Computed values

PH3/fluorinated m-HfO2(-111) (18.3 F nm⁻²) (adsorbed without dissociation, 0.76/nm²) was studied in rev-vdW-DF2//r2SCAN+rVV10 (remark: not checked against measurements; the surface is metastable, as it has a lower form; a bond of the surface opens), where its ΔE_ads (negative means binding) equals -0.54 eV. Within CCSD(T)//ωB97X-D3(BJ), the gas-phase dissociative electron attachment e⁻ + c-Si6H12 → H11Si6⁻ (SMILES [SiH]1[SiH2][SiH2][SiH2][SiH2][SiH2]1) + H (parent molecule: cyclohexasilane) (remark: not checked against measurements) is found to have a reaction threshold energy from thermochemistry at 0 K of 1.18 eV. HfCl4/Si(100)-(2×1) with NH2 and H on opposite ends of each dimer and every NH2 on the same side of the row (adsorbed without dissociation, 0.85/nm²) was studied in r2SCAN+rVV10, where its shortest Hf-N bond length between adsorbate and surface equals 2.41 Å and its largest change in Hf-Cl bond length on adsorption equals 0.119 Å. Within r2SCAN-D4/SMD//B3LYP-D4 with 12 explicit outer waters, the dissociation of [Fe(C2O4)(H2O)4]⁺ into [Fe(C2O4)(OH)(H2O)3] and H⁺ in aqueous solution (ligand, in any protonation state: oxalate) (remark: the same calculation in ωB97M-V/SMD missed its lab check; the method's mean absolute error on like measurements is 2.6 log units) is found to have a pKa value at 25 °C of -0.8. Within LDA, layered perovskite Sr3Ti2O7 (Ruddlesden-Popper type) with Ba occupying 4 of the Sr sites in every 2 formula units (lowest arrangement found, stress-free, space group I4/mmm, the ideal Ruddlesden-Popper cell's axes a ≤ b, single domain at 0 K and fixed strain) (remark: the same calculation in r2SCAN+rVV10 missed its lab check; functionals disagree on whether it's polar) is found to have a ΔD/(ε0 ΔE) along b between E = ±1 MV/cm of 171, a P_ind along b at 1 MV/cm of 15.08 μC cm⁻² and a Wst (1 MV/cm, E ∥ b) of 4.64 J/cm³. An N atom (bonded to 2 C) of gaseous pyridine (molecule in vacuo) was studied in RPBE ΔSCF on r2SCAN+rVV10 geometries, where its EB(N 1s) (E_vac = 0, calibrated to one experimental line) equals 404.48 eV and its EB(N 1s) − EB(N 1s of N bonded to 3 H in gas-phase NH3) equals -1.04 eV. LiRuGa2 (Fm-3m) ((111) single crystal, in-plane transport perpendicular to [10-1], fully diffuse surface scattering (p = 0)) was studied in r2SCAN + a Boltzmann size-effect model (remark: not checked against measurements; its bulk resistivity comes from a calculation that missed its lab check), where its resistivity at 295 K for a film thickness of 5 nm equals 31.2 μΩ-cm, its resistivity at 295 K for a film thickness of 10 nm equals 27.0 μΩ-cm and its resistivity at 295 K for a film thickness of 20 nm equals 25.0 μΩ-cm. A Ga atom (neighbours O at 1.80, 1.82, 1.83 and 1.88 Å; nearest metal Ga at 2.90 Å; 2.25 Å from the defect) at interstitial H (charge +1; as a hydroxyl; nearest metals Ga at 2.2 Å, Zn at 2.4 Å, Zn at 2.5 Å, Zn at 2.6 Å and Ga at 2.7 Å) in amorphous Ga-Zn oxide (Ga:Zn = 1:1) was studied in r²SCAN (remark: not checked against measurements; a learned potential made the glass; without the cell's charged background, about 0.2 eV higher per unit of positive charge; with the core hole its sign may differ), where its Ga 1s XPS binding energy shift (initial-state approximation) referenced to the mean of all Ga sites in the defect-free film equals 0.65 eV and its Ga 1s binding energy shift in the initial-state approximation, relative to the same atom without the defect equals 0.54 eV.